DFT (r2SCAN) gives a Ga atom (bonded to 4 O; to 5 O without the defect; 3.11 Å from the defect) at interstitial H (charge -1; as a hydroxyl; nearest metals Ga at 2.4 Å, Zn at 2.5 Å, Zn at 2.5 Å, Zn at 2.9 Å and Ga at 3.1 Å) in amorphous InGaZnO4 of low density (5.53 g/cm³) (remark: such values missed their lab check; a learned potential made the glass; it may ionize in a larger cell; metals trap two of the electrons, and in HSE06 such forms are almost never as stable as charge +1; includes a lasting rearrangement of the glass) a ⁷¹Ga quadrupolar coupling constant C_Q of 12.8 MHz and a quadrupolar asymmetry parameter ηQ of 0.43.